Calculated properties

r2SCAN meta-GGA gives BaSb3 (C2/m) a DOS near E_F (about ±0.4 eV) of 0.158 states/eV per atom.
HSE06 hybrid DFT gives a neutral nickel-on-rhodium antisite in NiRh2Ti (P4/mmm) (cell size N_atoms = 32) a DOS near E_F (about ±0.4 eV) of 0.599 states/eV per atom.
DFT (PBEsol) predicts that the neutral sulfur vacancy in Ti7As2S2 (Imm2) (cell size N_atoms = 33) has a DOS near E_F (about ±0.4 eV) of 0.773 states/eV per atom.
r2SCAN meta-GGA gives the neutral zinc vacancy in SnZnSc (Pnma) (cell size N_atoms = 24) a DOS near E_F (about ±0.4 eV) of 0.494 states/eV per atom.
HSE06 hybrid DFT gives antimony replacing silicon (site 4 of 4) in Ni3RuTi4Si4 (Pm) (site fraction 1/8) a DOS near E_F (about ±0.4 eV) of 0.428 states/eV per atom.
DFT (PBEsol) gives hafnium replacing calcium in NiRh4Ca2B4 (Fmmm) (site fraction 1/8) a DOS near E_F (about ±0.4 eV) of 0.242 states/eV per atom.
DFT (PBEsol) predicts that a neutral nickel-on-zirconium antisite in Ni5ZrAs (P4/mmm) (cell size N_atoms = 28) has a DOS near E_F (about ±0.4 eV) of 0.615 states/eV per atom, a DOS spin polarization near E_F of -8.65 %, a total magnetization of the cell of 0.538 Bohr magnetons and a largest local spin magnetic moment μ_spin of 0.353 Bohr magnetons.
HISS gives Sr substituting for Ba (9-fold site) in Ba5Al5P (P-6m2) (1 in 15) a DOS near E_F (about ±0.4 eV) of 0.256 states/eV per atom.